Calculations on the (10-11) surface of rhombohedral SnPd2Ti2 (R-3m, #166) (11.1 Å slab) with PBEsol+DMFT yield a largest lasting magnetic moment of any d shell in the paramagnetic regime of 0.941 Bohr magnetons, an instantaneous d-shell moment (maximum over sites) of 1.844 Bohr magnetons and a quasiparticle mass renormalisation of 1.671. Calculations on a Be dopant on a Ni site in L12 Ni3Mn (Pm-3m, #221) (substituted fraction x = 1/24) with PBEsol+DMFT yield a largest lasting magnetic moment of any d shell in the paramagnetic regime of 3.339 Bohr magnetons and an instantaneous d-shell moment (maximum over sites) of 3.541 Bohr magnetons. Calculations on a Sn dopant on a Pt site in antiperovskite PtCr3N (dopant: Sn, 25%) with PBEsol+DMFT (remark: not the ground state) yield a largest lasting magnetic moment of any d shell in the paramagnetic regime of 0.623 Bohr magnetons and an instantaneous d-shell moment (maximum over sites) of 2.137 Bohr magnetons. With PBEsol+DMFT, we obtain for orthorhombic Ti2LaSrO6 (Pmn21, #31) a largest lasting magnetic moment of any d shell in the paramagnetic regime of 0.196 Bohr magnetons and an instantaneous d-shell moment (maximum over sites) of 1.263 Bohr magnetons. Calculations on cubic Ni7Co (Fm-3m, #225) with PBEsol+DMFT yield a largest lasting magnetic moment of any d shell in the paramagnetic regime of 1.342 Bohr magnetons, an instantaneous d-shell moment (maximum over sites) of 1.778 Bohr magnetons and a quasiparticle mass renormalisation of 2.507. With PBEsol+DMFT, we obtain for an O dopant on a F site (site 1 of 3) in monoclinic BiNiF5 (C2/c, #15) (substituted fraction x = 1/20) (remark: not the ground state) a largest lasting magnetic moment of any d shell in the paramagnetic regime of 1.928 Bohr magnetons and an instantaneous d-shell moment (maximum over sites) of 1.946 Bohr magnetons. Calculations on a Ru dopant on a Cd site in tetragonal cadmium diarsenide (CdAs2) (I4122, #98) (substituted fraction x = 1/8) with PBEsol+DMFT yield a largest lasting magnetic moment of any d shell in the paramagnetic regime of 1.452 Bohr magnetons and an instantaneous d-shell moment (maximum over sites) of 1.898 Bohr magnetons. With PBEsol+DMFT, we obtain for orthorhombic Ni2Co2Pd2Ge3 (Amm2, #38) a largest lasting magnetic moment of any d shell in the paramagnetic regime of 0.707 Bohr magnetons, an instantaneous d-shell moment (maximum over sites) of 1.524 Bohr magnetons and a quasiparticle mass renormalisation of 1.745. Calculations on the (100) surface of orthorhombic GaCo2Y2 (Cmmm, #65) (5.6 Å slab) with PBEsol+DMFT yield a largest lasting magnetic moment of any d shell in the paramagnetic regime of 0.557 Bohr magnetons, an instantaneous d-shell moment (maximum over sites) of 1.480 Bohr magnetons and a quasiparticle mass renormalisation of 1.587. Calculations on the (11-20) surface of LaFe2Si (R3m) (3.9 Å film) with PBEsol+DMFT yield a largest lasting magnetic moment of any d shell in the paramagnetic regime of 1.674 Bohr magnetons, an instantaneous d-shell moment (maximum over sites) of 2.284 Bohr magnetons and a quasiparticle mass renormalisation of 3.035. Calculations on the (010) surface of monoclinic MnLiF4 (P21/c, #14) (4.6 Å slab) with PBEsol+DMFT yield a largest lasting magnetic moment of any d shell in the paramagnetic regime of 3.927 Bohr magnetons and an instantaneous d-shell moment (maximum over sites) of 3.979 Bohr magnetons. Calculations on the (110) surface of tetragonal ordered Fe2Ga0.5Al2.5 (P4/mmm, #123) (8.2 Å slab) with PBEsol+DMFT yield a largest lasting magnetic moment of any d shell in the paramagnetic regime of 1.729 Bohr magnetons, an instantaneous d-shell moment (maximum over sites) of 2.214 Bohr magnetons and a quasiparticle mass renormalisation of 2.825. Calculations on Heusler Co2FeGe (Fm-3m, #225) with PBEsol+DMFT yield a largest lasting magnetic moment of any d shell in the paramagnetic regime of 2.576 Bohr magnetons and an instantaneous d-shell moment (maximum over sites) of 2.762 Bohr magnetons. With PBEsol+DMFT, we obtain for a Pd dopant on an Al site in cubic AlCoMn2 (F-43m, #216) (substituted fraction x = 1/8) a largest lasting magnetic moment of any d shell in the paramagnetic regime of 3.247 Bohr magnetons and an instantaneous d-shell moment (maximum over sites) of 3.477 Bohr magnetons. Calculations on orthorhombic NbCaO3 (Pnma, #62) with PBEsol+DMFT yield a largest lasting magnetic moment of any d shell in the paramagnetic regime of 0.263 Bohr magnetons, an instantaneous d-shell moment (maximum over sites) of 1.497 Bohr magnetons and a quasiparticle mass renormalisation of 1.319. With PBEsol+DMFT, we obtain for trigonal CoZr6As2 (P31m, #157) a largest lasting magnetic moment of any d shell in the paramagnetic regime of 0.112 Bohr magnetons and an instantaneous d-shell moment (maximum over sites) of 1.456 Bohr magnetons. Calculations on rhombohedral Al3Cu2Ni2 (R3m, #160) with PBEsol+DMFT yield a largest lasting magnetic moment of any d shell in the paramagnetic regime of 0.101 Bohr magnetons, an instantaneous d-shell moment (maximum over sites) of 0.971 Bohr magnetons and a quasiparticle mass renormalisation of 1.255. With PBEsol+DMFT, we obtain for a neutral Sc vacancy in cubic CoIrSc2 (Fm-3m, #225) (periodic cell with 32 atoms) a largest lasting magnetic moment of any d shell in the paramagnetic regime of 0.315 Bohr magnetons and an instantaneous d-shell moment (maximum over sites) of 1.474 Bohr magnetons. Calculations on a Br dopant on a Se site (4-fold site) in monoclinic Cr2CaSe4 (P2/m, #10) (substituted fraction x = 1/16) with PBEsol+DMFT yield a largest lasting magnetic moment of any d shell in the paramagnetic regime of 4.004 Bohr magnetons and an instantaneous d-shell moment (maximum over sites) of 4.103 Bohr magnetons. Calculations on tetragonal MnCuTe2 (P-4m2, #115) with PBEsol+DMFT yield a largest lasting magnetic moment of any d shell in the paramagnetic regime of 4.108 Bohr magnetons and an instantaneous d-shell moment (maximum over sites) of 4.191 Bohr magnetons. Calculations on L12 Ir3Nb with PBEsol+DMFT yield a largest lasting magnetic moment of any d shell in the paramagnetic regime of 0.023 Bohr magnetons and an instantaneous d-shell moment (maximum over sites) of 1.691 Bohr magnetons. With PBEsol+DMFT, we obtain for a neutral Co vacancy in CoPt2Al (P4/mmm) (32-atom cell) a largest lasting magnetic moment of any d shell in the paramagnetic regime of 1.698 Bohr magnetons and an instantaneous d-shell moment (maximum over sites) of 1.909 Bohr magnetons. Calculations on trigonal Mo2VO8 (P-3m1, #164) with PBEsol+DMFT yield a largest lasting magnetic moment of any d shell in the paramagnetic regime of 0.877 Bohr magnetons and an instantaneous d-shell moment (maximum over sites) of 1.537 Bohr magnetons. Calculations on the (001) surface of cubic Al3Cr2 (P4132, #213) (8.1 Å slab) with PBEsol+DMFT yield a largest lasting magnetic moment of any d shell in the paramagnetic regime of 2.103 Bohr magnetons and an instantaneous d-shell moment (maximum over sites) of 2.818 Bohr magnetons. With PBEsol+DMFT, we obtain for the (010) surface of orthorhombic Co2YLa (Amm2, #38) (10.0 Å slab) a largest lasting magnetic moment of any d shell in the paramagnetic regime of 0.591 Bohr magnetons, an instantaneous d-shell moment (maximum over sites) of 1.556 Bohr magnetons and a quasiparticle mass renormalisation of 1.556. With PBEsol+DMFT, we obtain for LaFeIn5 (P4/mmm) (remark: not the ground state) a largest lasting magnetic moment of any d shell in the paramagnetic regime of 1.583 Bohr magnetons and an instantaneous d-shell moment (maximum over sites) of 2.219 Bohr magnetons. With PBEsol+DMFT, we obtain for a Li dopant on a Ni site in trigonal Ni2Fe (P-3m1, #164) (substituted fraction x = 1/18) a largest lasting magnetic moment of any d shell in the paramagnetic regime of 1.981 Bohr magnetons and an instantaneous d-shell moment (maximum over sites) of 2.451 Bohr magnetons. With PBEsol+DMFT, we obtain for neutral interstitial H in tetragonal Ni7Fe (I4/mmm, #139) (periodic cell with 32 atoms) a largest lasting magnetic moment of any d shell in the paramagnetic regime of 2.489 Bohr magnetons and an instantaneous d-shell moment (maximum over sites) of 2.728 Bohr magnetons. With PBEsol+DMFT, we obtain for trigonal In3Ni2 (P-3m1, #164) a largest lasting magnetic moment of any d shell in the paramagnetic regime of 0.037 Bohr magnetons and an instantaneous d-shell moment (maximum over sites) of 0.953 Bohr magnetons. Calculations on a neutral Ni vacancy (next to 6 Fe and 6 Ni) in trigonal Ni7Fe2 (P-31m, #162) (periodic cell with 27 atoms) with PBEsol+DMFT yield a largest lasting magnetic moment of any d shell in the paramagnetic regime of 2.347 Bohr magnetons and an instantaneous d-shell moment (maximum over sites) of 2.656 Bohr magnetons. Calculations on an As dopant on a Ga site in MAX-phase GaV2C (substituted fraction x = 1/8) with PBEsol+DMFT yield a largest lasting magnetic moment of any d shell in the paramagnetic regime of 0.143 Bohr magnetons and an instantaneous d-shell moment (maximum over sites) of 1.797 Bohr magnetons. Calculations on the (110) surface of MnRhCoZn (F-43m) (6.1 Å film) with PBEsol+DMFT yield a largest lasting magnetic moment of any d shell in the paramagnetic regime of 3.727 Bohr magnetons and an instantaneous d-shell moment (maximum over sites) of 3.851 Bohr magnetons.